Crystal	Space group	System	Method	Remark	Result	experiment
w-boron nitride	P6_3mc, no. 186	-3% [0001] uniaxial strain	PBEsol+D3(BJ)	-	low-frequency dielectric constant 6.6	unstrained BN (phase not stated): static permittivity = 7.1 (298 K, from infrared measurement)
CsN2	I4/mmm, no. 139	-	PET-OMAD-S (machine-learned potential)	-	E_form -0.24 eV per atom	-
PdIn2Si2	P-3m1, no. 164	-	DFT-LDA	-	E_form 0.01 eV per atom	-
Ru2PtAgAl2	P4mm	-	SevenNet-0 (machine-learned potential)	doubtful: it relaxed to a cell whose proportions differ from the given one's by over 8%	frequency of the lowest Γ-point optical mode (negative values denote imaginary frequencies) 64.04 cm-1	-
TiNb4CN4	C2/m, no. 12	+1% [100] uniaxial strain	PET-OMat-S (machine-learned potential)	-	energy difference ΔE with respect to the unstrained lattice 0.934 meV atom⁻¹; stress along the uniaxial loading direction (positive for tension) 2.673 GPa	-
Hf3Nb2Mo3N8	Pm, no. 6	+3% [100] uniaxial strain	GGA-PBEsol	-	longest Hf–X distance (X = first-shell neighbor) 2.304 Å; strain averaged over the two transverse directions -0.767 %	-
BaSrZr2O6	P4/mmm, no. 123	-	GGA-PBEsol	-	average volume per atom 14.4 Å3/atom	-
ThCu2Pb2	P4/nmm, no. 129	-	GGA-PBEsol	-	frequency of the lowest Γ-point optical mode (negative values denote imaginary frequencies) -43.07 cm-1	-
cubic LAO	-	ε_biax = +1% in the (111) plane	GGA-PBEsol	-	calculated E_g^dir 3.443 eV	unstrained LaAlO3 (perovskite, R-3c): band gap = 5.6 eV
Ti3NbAl2C2	P-3m1	P-3m1 order with 17% unlike pairs	GGA-PBE	doubtful: it includes the strain energy of another functional's geometry	energy relative to the P3m1 ordering -0.149 meV atom⁻¹	-
HfAsI	P3m1, no. 156	+2% biaxial strain parallel to (0001), zero out-of-plane strain	PET-OMAD-S+D3(BJ) (machine-learned potential)	-	energy difference ΔE with respect to the unstrained lattice 7.098 meV atom⁻¹; average in-plane normal stress (+ tensile, − compressive) 2.154 GPa	-
nickel arsenide (NiAs)	P6_3/mmc, no. 194	wurtzite starting geometry	revPBE	-	total energy with respect to the P63/mmc structure 320.7 meV atom⁻¹	-
Ni4TiSi3	R3, no. 146	-	RPBE	-	density of states within about 0.2 eV of the Fermi energy 0.689 states/eV per atom	-
In2GaAl2P5	Cm, no. 8	ε_biax = -1% in the (001) plane	AM05	-	hole conductivity effective mass (directional harmonic mean) 0.250 mₑ	-
hexagonal nickel(II) telluride	-	-	GGA-PBE	-	crystallographic density D_x 8.323 g/cm³; avg. NN distance r_NN 2.660 Å; cell length a 4.028 Å; lattice constant c 5.290 Å; Ni-site bond length averaged over the 8 nearest neighbours 2.668 Å	density = 8.5 g/cm³ (NiAs type, X-ray density, X-ray powder diffraction), a = 3.965, c = 5.358 Å (NiAs type, 298 K)
Os2HgZn4Ga	R-3m, no. 166	-	RPBE	-	density of states within about 0.2 eV of the Fermi energy 0.415 states/eV per atom	-